Within r2SCAN+rVV10, Ca₂BiAs (P4/mmm, #123) is found to have a field gradient Vzz (Ca) of -0.38 ×10²¹ V/m², a field gradient's asymmetry (Ca) of 0.00, a quadrupole coupling size (Ca) of 0.370 MHz, a highest NQR line (Ca) of 0.079 MHz, a field gradient Vzz (Bi) of -73.8 ×10²¹ V/m² and a field gradient's asymmetry (Bi) of 0.00.

Zr₆In₂ON (I4/mmm, #139) was studied in r2SCAN, where its states at the Fermi level per eV per atom of its element (Zr 4d) equals 1.14, its states at the Fermi level per eV per atom of its element (In 5s) equals 0.042, its states at the Fermi level per eV per atom of its element (In 5p) equals 0.35, its states at the Fermi level per eV per atom of its element (O 2p) equals 0.19 and its states at the Fermi level per eV per atom of its element (N 2p) equals 0.12.

Within r2SCAN, InTiS₂ (C2/m, #12) is found to have a unscreened plasma energy of free electrons of 4.06 eV, a least unscreened plasma energy over polarisations of 1.93 eV, a lowest plasmon of 7.67 eV, a sunlight absorbed by an opaque piece of 52 %, a daylight through a 10 nm film of 42 % and a width of hyperbolic range of 0.04 eV.

Within r2SCAN, CoIrZnGa (F-43m, #216) is found to have a states at the Fermi level of 0.23 per eV per atom.

Within r2SCAN, AgVS₂ (C2/m, #12) is found to have a computed band gap of 0.47 eV.

K₃NaBe₂H₈ (P-3m1, #164) was studied in r2SCAN shifted to the HSE06 gap, where its onset of direct absorption at 1 per μm equals 6.10 eV, its computed onset above band gap equals 0.49 eV, its onset of direct absorption at 10 per μm equals 6.43 eV, its direct absorption at 589 nm equals 0.00 per μm and its efficiency of an ideal solar cell 0.5 μm thick by direct absorption equals 0.0 %.

Within r2SCAN, Ba₂Nb₂O₇ (Cmc2₁, #36) is found to have a distance to the next valence band of 0.00 eV.

Within r2SCAN+rVV10, MoTeSe (P-6m2) is found to have a computed band gap of 0.54 eV.